DFT results

Compound, Space group, Case, Theory, Remark, Result
Pb2TiZrO6, "P4mm, No. 99", -, PBEsol, -, average volume per atom 13.4 Å³ per atom
PtRh2, "P-3m1, No. 164", keeping the PtPd2 lattice, PBEsol, -, ρ0 × λ (∥ c) 4.277 10⁻¹⁶ Ω m²
Mg2Ga2Se5, P-3m1, -, TASK, -, computed band gap 1.72 eV
Cr2ZnB, P63/mmc, -, r²SCAN, -, heat of formation 0.21 eV atom⁻¹
Pd5Hf, "Cmmm, No. 65", keeping the Pd5Zn lattice, HSE06, -, computed band gap 0.00 eV
Ge2N2O, "Imm2, No. 44", +1.6% (001) biaxial strain, HSE06, -, computed minimum direct energy gap 4.326 eV
InTaSe4, "P2/c, No. 13", -, r2SCAN+D3(BJ)-ATM, -, heat of formation -0.65 eV atom⁻¹
AlPbO3, "P-31m, No. 162", uniaxially strained by +1% along [11-20], HSE06, -, avg. transverse strain εT -0.271 %
In2B4As3Sb3, "P3m1, No. 156", -, PET-MAD-S 1.6 (machine-learned potential), -, lowest zone-center optical phonon frequency (negative if imaginary) 28.41 1/cm
Pb2Zn3S2Se3, "R3m, No. 160", -, HSE06, -, heat of formation -0.65 eV atom⁻¹
MgTaCu4, "F-43m, No. 216", -, HSE06, doubtful: it includes the strain energy of another functional's geometry, heat of formation 0.18 eV atom⁻¹
SiH3I, "Pmn21, No. 31", at 3 GPa, CHGNet 0.3.0+D3(BJ) (machine-learned potential), -, lowest zone-center optical phonon frequency (negative if imaginary) 34.52 1/cm
HfNbC, "Fmmm, No. 69", -, PBEsol, -, lowest zone-center optical phonon frequency (negative if imaginary) 117.2 1/cm; electron-phonon coupling constant λ 0.503; 300 K electron mean free path 6.150 nm
SrAlGaSe4, "Ama2, No. 40", -, PBEsol, -, lowest zone-center optical phonon frequency (negative if imaginary) 47.39 1/cm; average high-frequency dielectric constant 6.240; n∞ (orientational average) 2.498
CdIn2SiO6, R3, -, PBEsol, doubtful, hole effective mass mh* harmonically averaged over directions 2.099 m₀
Au5Zn, "P2/m, No. 10", -, LDA, -, density of states within about 0.4 eV of the Fermi energy 0.271 states/eV per atom
Pb5SnS6, "C2/m, No. 12", -, LDA, doubtful: it includes the strain energy of another functional's geometry, heat of formation -0.58 eV atom⁻¹
Hf8In, "I4/mmm, No. 139", -, LDA, -, density of states within about 0.4 eV of the Fermi energy 1.078 states/eV per atom
Rb2Mg2PBi, "P4mm, No. 99", -, PET-MAD-S 1.6 (machine-learned potential), -, shear modulus (VRH average) 17.23 GPa; polycrystalline Young's modulus (Hill) 41.42 GPa; elastic tensor component C11 58.76 GPa; elastic tensor component C12 5.70 GPa; elastic tensor component C13 12.23 GPa; elastic tensor component C33 34.26 GPa
NaAuBaTeSe, "P2, No. 3", uniaxially strained by -2.4% along [010], LDA, -, computed minimum direct energy gap 2.053 eV
Nb2CrMn, Fm-3m, +1% uniaxial strain along [001], HSE06, -, average volume per atom 14.3 Å³ per atom
MgY2O4, "Fd-3m, No. 227", -, r²SCAN, -, theoretical density 4.407 g cm⁻³; mean nearest-neighbour distance 2.150 angstrom; lattice parameter a 9.292 angstrom; average distance from Mg to its 4 nearest neighbors 2.101 angstrom
NaCuC2, P4/mmm, -0.5% uniaxial strain along [100], r²SCAN, doubtful, average high-frequency dielectric constant 4.561; n∞ (orientational average) 2.136
Ba3GeO5, "P-43m, No. 215", -, MS1, doubtful, hole effective mass mh* harmonically averaged over directions 1.090 m₀